Simulation summary

At the DFT (LDA) level, Ti<sub>In</sub> in InGaAlSb<sub>3</sub> [P2] (substituted fraction x = 1/4) shows a net spin magnetization integrated over the cell of 0.917 Bohr magnetons and a maximum atom-resolved spin moment of 0.720 Bohr magnetons. At the DFT-r2SCAN level, Al substituting for C (site 1 of 2) in Y2C3N6 [C2/m] (1 in 9) shows a net spin magnetization integrated over the cell of 1 Bohr magnetons and a maximum atom-resolved spin moment of 0.568 Bohr magnetons. According to AM05, As<sub>i</sub><sup>×</sup> in In<sub>2</sub>GaAs<sub>3</sub> [P2<sub>1</sub>] (supercell size: 24 atoms) (remark: doubtful) has a net spin magnetization integrated over the cell of 0.183 Bohr magnetons and a maximum atom-resolved spin moment of 0.026 Bohr magnetons. According to SOGGA, Cd<sub>Au</sub> in Ba<sub>3</sub>Au<sub>2</sub>Zn<sub>2</sub>As<sub>4</sub> [P-3m1] (substituted fraction x = 1/6) (remark: doubtful: the moment doesn't fit the electron count, so bands are partly filled on this k-mesh) has a net spin magnetization integrated over the cell of 0.535 Bohr magnetons and a maximum atom-resolved spin moment of 0.018 Bohr magnetons.